Task: estimate the PBE result for Bi substituting for Sb (BiSb) in A15 SbTi₃ (1 of 8 replaced).
Answer: substitutional energy 1.00 eV

Q: What does PET-OMAD-S (machine-learned potential) give for Cd substituting for Al (CdAl) in Al₄CuPt (space group I422, no. 97) (1 of 16 replaced)?
A: The substitutional energy is 0.60 eV.

Task: estimate the PET-OMat-S+D3(BJ) (machine-learned potential) result for Fe substituting for Mo (FeMo) in 2H-molybdenum disulphide (space group P6₃/mmc, no. 194) (1 of 8 replaced).
Answer: substitutional energy 2.40 eV

Task: estimate the PET-OMat-S (machine-learned potential) result for Cl substituting for Br (ClBr) in rock-salt sodium bromide (1 of 16 replaced).
Answer: substitutional energy -0.48 eV

Q: What does MACE-MPA-0+D3(BJ) (machine-learned potential) give for Zn substituting for Al in Cu2InAlO4 (space group P-1) (1 in 4)?
A: The substitutional energy is 3.85 eV.

Task: estimate the r²SCAN+D3(BJ) result for Ge substituting for Al in InAlO3 (space group P63/mmc) (1 in 6).
Answer: substitutional energy 5.73 eV

Task: estimate the r2SCAN result for Al substituting for Zn (AlZn) (next to 4 S) in CdS₃SeZn₃ (space group P3m1, no. 156) (at a (0001) biaxial strain of +3% (ordered structure's axes), site fraction 1/12) (remark: doubtful: it includes the strain energy of another functional's geometry).
Answer: substitutional energy 0.85 eV

Task: estimate the PET-OMat-S (machine-learned potential) result for Si substituting for Al (SiAl) (next to 3 Ni) in Al₄CuNi (space group P3m1, no. 156) (1 of 16 replaced).
Answer: substitutional energy 0.29 eV

Task: estimate the r2SCAN result for Br substituting for N (BrN) in rock-salt thorium mononitride (space group Fm3̄m, no. 225) (1 of 16 replaced) (remark: doubtful).
Answer: substitutional energy 3.12 eV

Task: estimate the PBE result for Au substituting for Cu in LaCu2Ge2 (space group I4/mmm) (1 in 10).
Answer: substitutional energy -0.09 eV

Q: What does PBE give for Ni substituting for Cu (NiCu) in CuMgP (space group Pnma, no. 62) (1 of 8 replaced)?
A: The substitutional energy is -0.37 eV.

Task: estimate the PBE result for P substituting for Ge (PGe) (site 8 of 13) in Ge₁₃Si₂Sn (space group P3m1, no. 156) (1 of 39 replaced) (remark: doubtful).
Answer: substitutional energy -0.19 eV